First-principles data

r²SCAN ΔSCF run on amorphous In-Ga oxide (In:Ga = 3:1), In atom (with a share of the trapped electrons; neighbours O at 2.15, 2.18, 2.21 and 2.29 Å; nearest metal In at 3.12 Å; 3.82 Å from the defect) at interstitial H (charge -1; as a hydroxyl; nearest metals In at 2.6 Å, In at 2.6 Å, In at 3.2 Å, Ga at 3.2 Å and In at 3.3 Å) (remark: not checked against measurements; a learned potential made the glass; it may ionize in a larger cell; metals trap two of the electrons, and in HSE06 such forms are almost never as stable as charge +1; without the cell's charged background, about 0.2 eV higher per unit of positive charge) finished: In 3d XPS binding energy shift vs. the mean over In atoms in the defect-free film = -0.26 eV
LAK ΔSCF on r²SCAN geometries run on In-Ga-Zn oxide (amorphous, 10:1:1 metal atomic ratio), In atom (neighbours O at 2.13, 2.19, 2.20, 2.23 and 2.26 Å; H at 1.92 Å; nearest metal In at 3.22 Å; 1.92 Å from the defect) at an O vacancy holding one H (charge +1; as H on metal; the missing O was bonded to 2 In, 1 Ga and 1 Zn; nearest metals In at 2.1 Å, Zn at 2.2 Å, In at 2.2 Å, Ga at 2.4 Å and In at 3.6 Å) (remark: not checked against measurements; a learned potential made the glass; without the cell's charged background, about 0.2 eV higher per unit of positive charge) finished: In 3d XPS binding energy shift vs. the mean over In atoms in the defect-free film = 0.30 eV
r²SCAN ΔSCF run on InGaZnO4 in a low-density amorphous state at 5.24 g/cm³, In atom (with a share of the trapped electrons; neighbours O at 2.12, 2.16 and 2.28 Å; nearest metal Zn at 2.60 Å; 1.79 Å from the defect) at an O vacancy (charge 0; the missing O was bonded to 1 In and 2 Zn; nearest metals Zn at 1.6 Å, In at 1.8 Å, Zn at 2.1 Å, Zn at 3.8 Å and In at 4.0 Å) (remark: not checked against measurements; a learned potential made the glass) finished: In 3d XPS binding energy shift vs. the mean over In atoms in the defect-free film = -0.06 eV
HSE06 ΔSCF on r²SCAN geometries run on amorphous In-Ga oxide (In:Ga = 1:5), In atom (with a share of the trapped electrons; neighbours O at 2.14, 2.26, 2.36 and 2.56 Å; nearest metal Ga at 2.58 Å; 4.13 Å from the defect) at interstitial H (charge -1; as a hydroxyl; nearest metals Ga at 2.6 Å, Ga at 2.6 Å, Ga at 2.7 Å, Ga at 2.8 Å and Ga at 2.8 Å) (remark: not checked against measurements; a learned potential made the glass; metals trap two of the electrons, and in HSE06 such forms are almost never as stable as charge +1; includes a lasting rearrangement of the glass; without the cell's charged background, about 0.2 eV higher per unit of positive charge) finished: In 3d XPS binding energy shift vs. the mean over In atoms in the defect-free film = -0.23 eV
r²SCAN ΔSCF run on In-Ga-Zn oxide (amorphous, 2:1:1 metal atomic ratio), In atom (with a share of the trapped electrons; neighbours O at 2.15, 2.19, 2.41, 2.41 and 2.47 Å; nearest metal In at 2.86 Å; 1.87 Å from the defect) at an O vacancy (charge 0; the missing O was bonded to 3 In and 1 Ga; nearest metals In at 1.5 Å, In at 1.9 Å, Ga at 2.4 Å, In at 2.8 Å and Zn at 3.2 Å) (remark: not checked against measurements; a learned potential made the glass; includes a lasting rearrangement of the glass) finished: In 3d XPS binding energy shift vs. the mean over In atoms in the defect-free film = 0.08 eV
HSE06 ΔSCF on r²SCAN geometries run on amorphous In-Ga-Zn oxide (In:Ga:Zn = 3:1:1), In atom (with a share of the trapped electrons; neighbours O at 2.08, 2.26, 2.30 and 2.30 Å; nearest metal Zn at 2.89 Å; 1.92 Å from the defect) at an O vacancy (charge 0; the missing O was bonded to 2 In and 1 Zn; nearest metals In at 1.7 Å, Zn at 1.8 Å, In at 1.9 Å, In at 3.3 Å and Zn at 3.3 Å) (remark: not checked against measurements; a learned potential made the glass; it may ionize in a larger cell; includes a lasting rearrangement of the glass) finished: In 3d XPS binding energy shift vs. the mean over In atoms in the defect-free film = -0.93 eV
PBEsol ΔSCF on HSE06 geometries run on a-Al2O3/a-In3GaZn2O8 stack, In atom (bonded to 6 O at 2.07 to 2.46 Å; 6.8 Å into the amorphous In3GaZn2O8 from the interface) in a stack (remark: atoms' shifts narrowly missed their lab check; one small model of the interface) finished: In 3d binding energy shift relative to the average inside the amorphous In3GaZn2O8 = -0.02 eV, initial-state In 3d core-level shift with respect to the average line position inside the a-In3GaZn2O8 = -0.03 eV, In 3d binding-energy shift due to final-state effects (reference: average line inside the amorphous In3GaZn2O8 film) = 0.01 eV
PBEsol ΔSCF on r²SCAN geometries run on bixbyite indium sesquioxide [Ia-3], bromine incorporated on the oxygen sublattice, charge +1, atom: In with 5 O at 2.06 to 2.22 Å and 1 Br at 2.57 Å, 2.6 Å from the defect (remark: such values missed their lab check, which had only other elements) finished: indium 3d core-electron binding energy minus its value at the same site in the defect-free lattice = 0.70 eV, In 3d BE shift referenced to the mean over In sites in the pristine host = 0.67 eV
HSE06 ΔSCF on r²SCAN geometries run on amorphous In-Ga-Zn oxide (In:Ga:Zn = 4:2:3), In atom (with a share of the trapped electrons; neighbours O at 2.13, 2.18, 2.19 and 2.32 Å; nearest metal In at 2.72 Å; 3.2 Å from the defect) at interstitial H (charge -1; as a hydroxyl; nearest metals Zn at 2.4 Å, Ga at 2.5 Å, Zn at 3.0 Å, In at 3.2 Å and Ga at 3.3 Å) (remark: not checked against measurements; a learned potential made the glass; it may ionize in a larger cell; metals trap two of the electrons, and in HSE06 such forms are almost never as stable as charge +1; includes a lasting rearrangement of the glass; without the cell's charged background, about 0.2 eV higher per unit of positive charge) finished: In 3d XPS binding energy shift vs. the mean over In atoms in the defect-free film = -0.50 eV
r²SCAN ΔSCF run on amorphous In-Zn-O with In:Zn = 1:1, In atom (neighbours O at 2.07, 2.08, 2.12, 2.18 and 2.30 Å; nearest metal Zn at 3.04 Å), quenched structure 4, no defects (remark: not checked against measurements; a learned potential made the glass) finished: In 3d XPS binding energy shift vs. the mean over In atoms in the defect-free film = 0.04 eV
r²SCAN ΔSCF run on amorphous In-Zn-O with In:Zn = 2:1, In atom (neighbours O at 2.10, 2.10, 2.11, 2.14 and 2.23 Å; nearest metal In at 3.09 Å), quenched structure 2, no defects (remark: not checked against measurements; a learned potential made the glass) finished: In 3d XPS binding energy shift vs. the mean over In atoms in the defect-free film = -0.11 eV
LAK ΔSCF on r²SCAN geometries run on amorphous In-Zn oxide (In:Zn = 1:2), In atom (with a share of the trapped electrons; neighbours O at 2.18, 2.20, 2.28 and 2.43 Å; nearest metal Zn at 2.93 Å; 1.95 Å from the defect) at an O vacancy (charge 0; the missing O was bonded to 1 In and 3 Zn; nearest metals In at 1.9 Å, Zn at 2.0 Å, Zn at 2.5 Å, Zn at 2.6 Å and Zn at 3.3 Å) (remark: not checked against measurements; a learned potential made the glass; the structure isn't a minimum in HSE06; includes a lasting rearrangement of the glass) finished: In 3d XPS binding energy shift vs. the mean over In atoms in the defect-free film = -0.27 eV
HSE06 ΔSCF on r²SCAN geometries run on amorphous In-Ga-Zn oxide (In:Ga:Zn = 3:1:2), In atom (with a share of the trapped electrons; neighbours O at 2.11, 2.19, 2.27 and 2.34 Å; nearest metal Zn at 2.88 Å; 1.99 Å from the defect) at an O vacancy (charge 0; the missing O was bonded to 2 In and 2 Zn; nearest metals Zn at 1.7 Å, In at 2.0 Å, Zn at 2.3 Å, In at 2.5 Å and In at 3.2 Å) (remark: not checked against measurements; a learned potential made the glass; it may ionize in a larger cell) finished: In 3d XPS binding energy shift vs. the mean over In atoms in the defect-free film = -0.68 eV
LAK ΔSCF on r²SCAN geometries run on In-Ga-Zn oxide (amorphous, 1:3:2 metal atomic ratio), nearest metal to an H on metal at interstitial H (charge -1) (remark: not checked against measurements; a learned potential made the glass; without the cell's charged background, about 0.2 eV higher per unit of positive charge; some sites include a lasting rearrangement of the glass; most sites probably have a lower form) finished: In 3d binding energy minus its mean value in the defect-free film (minimum over 4 In sites) = -0.57 eV, In 3d core-level binding energy shift relative to the In average in the defect-free film (maximum over 4 sites where the atom is In) = 0.21 eV
r²SCAN ΔSCF run on amorphous In-Ga-O with In:Ga = 1:1, In atom (neighbours O at 2.00, 2.05 and 2.14 Å; H at 1.71 Å; nearest metal In at 3.19 Å; 1.71 Å from the defect) at interstitial H (charge -1; as H on metal; nearest metals In at 1.7 Å, In at 2.0 Å, Ga at 3.2 Å, Ga at 3.5 Å and In at 3.5 Å) (remark: not checked against measurements; a learned potential made the glass; usually not the lowest form at this charge; includes a lasting rearrangement of the glass; without the cell's charged background, about 0.2 eV higher per unit of positive charge) finished: In 3d XPS binding energy shift vs. the mean over In atoms in the defect-free film = -0.02 eV
HSE06 ΔSCF on r²SCAN geometries run on amorphous In-Ga-O with In:Ga = 2:1, In atom (with a share of the trapped electrons; neighbours O at 2.16, 2.16, 2.22 and 2.24 Å; nearest metal Ga at 2.92 Å; 2.13 Å from the defect) at an O vacancy (charge 0; the missing O was bonded to 1 In and 2 Ga; nearest metals Ga at 2.0 Å, In at 2.1 Å, Ga at 2.3 Å, In at 2.4 Å and In at 3.2 Å) (remark: not checked against measurements; a learned potential made the glass) finished: In 3d XPS binding energy shift vs. the mean over In atoms in the defect-free film = -0.29 eV
HSE06 ΔSCF on r²SCAN geometries run on In-Ga-Zn oxide (amorphous, 5:1:3 metal atomic ratio), In atom (with a share of the trapped electrons; neighbours O at 2.14, 2.18 and 2.20 Å; nearest metal In at 2.84 Å; 4.04 Å from the defect) at interstitial H (charge -1; as a hydroxyl; nearest metals Zn at 2.5 Å, Zn at 2.6 Å, Zn at 2.6 Å, In at 2.9 Å and In at 2.9 Å) (remark: not checked against measurements; a learned potential made the glass; metals trap two of the electrons, and in HSE06 such forms are almost never as stable as charge +1; includes a lasting rearrangement of the glass; without the cell's charged background, about 0.2 eV higher per unit of positive charge) finished: In 3d XPS binding energy shift vs. the mean over In atoms in the defect-free film = 0.00 eV